Compound & Symmetry & System & Theory & Remark & Result \\
\hline
F interstitial in amorphous In-Ga-Zn-O (In:Ga:Zn = 1:3:6) & - & at a site where it rests at charge -1 as a fluoride ion, with F bonded to Zn at 1.98 Å, Zn at 1.98 Å, Fermi level at the conduction band minimum, against ½F2 & HSE06 & a learned potential made the glass; not checked against measurements; one site in one model & defect formation energy, q = -1 -3.25 eV \\
SiH2Cl on the Si-terminated TiSi2(111) slab (Strukturbericht C54, initial Cl adatom density 10.3 per nm²) & - & 1.36 nm² cell & RPBE//rev-vdW-DF2 & the same calculation in rev-vdW-DF2 missed its lab check on clean surfaces; the surface itself rearranges; an adsorbed state may be short-lived; the layer has a lower arrangement that the search missed; may include a further rebuilding of the surface & formation energy relative to SiH4(g), HCl(g) and H2(g) -0.01 eV; shift in adsorption energy vs. the clean surface (positive if weaker) 0.67 eV \\
CCCHCO/W(110) & - & - & rev-vdW-DF2 & this method missed its lab check & formation energy relative to CH4(g), H2O(g) and H2(g) 3.06 eV \\
Ru(CH2) adsorbed on Ru(0001) & - & - & rev-vdW-DF2 & this method missed its lab check & ΔEf (vs. Ru(s), CH4(g), H2(g)) 1.95 eV \\
one added water molecule (whole or as two hydroxyls) in amorphous In-Ga oxide (In:Ga = 1:1) & - & at a site beside a void where it rests at charge 0 as two hydroxyls, with O bonded to In at 2.12 Å, In at 2.17 Å, and O bonded to Ga at 1.99 Å, Ga at 2.09 Å, In at 2.27 Å, Fermi level at the conduction band minimum, against water vapour & HSE06 & a learned potential made the glass; not checked against measurements, and a related check on crystals missed; without dispersion; one site in one model; includes a lasting rearrangement of the glass & defect formation energy, q = 0 -0.52 eV \\
CCCHCO/Mo(110) & - & - & RPBE//rev-vdW-DF2 & the same calculation in rev-vdW-DF2 missed its lab check & formation energy relative to CH4(g), H2O(g) and H2(g) 5.00 eV \\
CHC(C)O/Rh(211) & - & - & optB88-vdW//rev-vdW-DF2 & the same calculation in rev-vdW-DF2 missed its lab check & formation energy relative to CH4(g), H2O(g) and H2(g) 3.48 eV \\
one Cl atom replacing one O atom in amorphous In-Ga-Zn oxide (In:Ga:Zn atomic ratio 10:1:1) & - & at an O site originally bonded to Ga at 1.84 Å, In at 2.04 Å, In at 2.14 Å, Fermi level at the conduction band minimum, against ½Cl2 and ½O2 & HSE06 & a learned potential made the glass; not checked against measurements; one site in one model; the ion has left its site, so it's more like an interstitial near a neutral vacancy; includes a lasting rearrangement of the glass & defect formation energy, q = -1 2.59 eV \\
CCCC adsorbed on Co/Si-terminated CoSi(100) & - & - & r2SCAN+rVV10//rev-vdW-DF2 & the same calculation in rev-vdW-DF2 missed its lab check; the slab's lower magnetic state isn't used & formation energy ΔEf with respect to gaseous CH4 and H2 8.80 eV \\
Pt(MeCp) adsorbed on Si-terminated PtSi(011) (axes b < a < c) & - & - & r2SCAN+rVV10//rev-vdW-DF2 & the same calculation in rev-vdW-DF2 missed its lab check & ΔEf (vs. Pt(s), CH4(g), H2(g)) 5.80 eV \\
Ti(HCl)(NH)Cl adsorbate on the N/Ti-terminated TiN(100) facet & - & - & r2SCAN+rVV10//rev-vdW-DF2 & the same calculation in rev-vdW-DF2 missed its lab check & formation energy w.r.t. Ti(s) + HCl(g) + NH3(g) + H2(g) -3.18 eV \\
Si(CH3)2(CHCH2)/Cu(111) & - & - & r2SCAN+rVV10//rev-vdW-DF2 & the same calculation in rev-vdW-DF2 missed its lab check & formation energy relative to CH4(g), SiH4(g) and H2(g) 2.05 eV \\
N3Ta4 & I4/mmm & neutral tantalum vacancy (V_Ta), an ordered alloy & RPBE on r2SCAN geometries & not checked against measurements & E_f (bulk Ta reference) 0.40 eV \\
O at an interstitial site in a-InGaZnO4 & - & at a site where it rests at charge 0 as a peroxide ion, with O bonded to Ga at 1.84 Å, In at 2.18 Å, and O bonded to Zn at 1.98 Å, Zn at 2.02 Å, Fermi level at the conduction band minimum, against ½O2 & DD-PBE0 & a learned potential made the glass; not checked against measurements, and a related check on crystals missed; a single hole may be bound too weakly; one site in one model & defect formation energy, q = -1 -0.02 eV \\
N on O's site in amorphous In-Ga-Zn oxide (In:Ga:Zn = 2:1:3) & - & at an O site originally bonded to Ga at 1.89 Å, In at 2.09 Å, In at 2.19 Å, Fermi level at the conduction band minimum, against ½N2 and ½O2 & DD-PBE0 & a learned potential made the glass; not checked against measurements, and a related check on crystals missed; a single hole may be bound too weakly; one site in one model; may include the glass's own relaxation & defect formation energy, q = 0 4.46 eV \\
Cp adsorbed on Al/Ni-terminated NiAl(110) precovered with 2.4 Ni(Cp) per nm² & - & 1.64 nm² cell & r2SCAN+rVV10//rev-vdW-DF2 & the same calculation in rev-vdW-DF2 missed its lab check on clean surfaces & formation energy ΔEf with respect to gaseous CH4 and H2 6.41 eV \\